Simulation summary

formula  symmetry  system  functional  average outward breathing displacement of the defect's nearest neighbours [Å]  largest displacement magnitude among host-lattice atoms [Å]
Ti2WMn3  P4/mmm  neutral W_Mn center (8-fold site), 24-atom simulation cell  r2SCAN  0.043  0.049
ScSnO2  R-3m  neutral V_Sn center, 28-atom simulation cell  r2SCAN  0.100  0.204
ScNiAl  P31m  neutral Sc vacancy, 27-atom cell  r2SCAN  -0.090  0.596
HfTaS2Se2  P3m1  neutral S-on-Se antisite (next to 3 Hf), 24-atom cell  r²SCAN+D3(BJ)  -0.019  0.020